Simulation summary

With RPBE, we obtain for Zn diffusion along the coincidence interface of Cu(111) with N-terminated WC-type TaN(0001) (matched at 4:3 surface cells, rotated by 30°, TaN strained by -0.6% and -0.6%) (remark: the same calculation in r2SCAN missed its lab check; an idealized interface) a segregation energy from its most stable site in bulk Cu (negative if bound) of -0.06 eV.
Calculations on Mg diffusion along the coincidence interface of Cu(111) with C-terminated 3C-SiC(-1-1-1) (matched at 13:9 surface cells, rotated by 13.9°, SiC strained by -1.4% and -1.4%) with DFT-PBEsol (remark: the same calculation in r2SCAN missed its lab check; an idealized interface) yield a segregation energy from its most stable site in bulk Cu (negative if bound) of -0.97 eV.
Calculations on Ni at the Σ5 (001) twist grain boundary in fcc Cu (1.56 solute atoms per nm²) with RPBE (remark: the same calculation in r2SCAN missed its lab check; the solute's site lies off the boundary plane) yield a segregation energy from its most stable site in bulk Cu (negative if bound) (most stable site) of 0.01 eV.
Calculations on S diffusion along the coincidence interface of Cu(111) with two sheets of 2H-MoS2 (matched at 19:12 surface cells, rotated by 6.6°, MoS2 strained by -0.2% and -0.2%) with r2SCAN+rVV10 (remark: the same calculation in r2SCAN missed its lab check; an idealized interface) yield a segregation energy from its most stable site in bulk Cu (negative if bound) of -1.02 eV.
Calculations on Al diffusion along the coincidence interface of Cu(111) with Mo(110) (matched at 10:8 surface cells, rotated by 5.3°, Mo strained by 0.3% and -1.7%) with DFT-PBEsol (remark: the same calculation in r2SCAN missed its lab check; an idealized interface) yield a segregation energy from its most stable site in bulk Cu (negative if bound) of -0.18 eV.
With RPBE, we obtain for C migration along the Ti-terminated Cu(111)/TiN(111) coincidence interface (matched at 4:3 surface cells, rotated by 30°, TiN strained by -2.4% and -2.4%) (remark: the same calculation in r2SCAN missed its lab check; an idealized interface) a segregation energy from its most stable site in bulk Cu (negative if bound) of -2.19 eV.
With r2SCAN+rVV10, we obtain for Ag diffusion along the coincidence interface of Cu(111) with two sheets of graphene (matched at 12:13 surface cells, rotated by 16.1°, graphene strained by -1.5% and -1.5%) (remark: the same calculation in r2SCAN missed its lab check; an idealized interface) a segregation energy from its most stable site in bulk Cu (negative if bound) of -0.55 eV.
Calculations on diffusion of Cl along the Cu(111)–β-Si3N4(0001) coincidence boundary (matched at 9:1 surface cells, rotated by 0°, Si3N4 strained by -0.3% and -0.3%) with DFT-r2SCAN (remark: this method missed its lab check; an idealized interface) yield a segregation energy from its most stable site in bulk Cu (negative if bound) of -1.77 eV.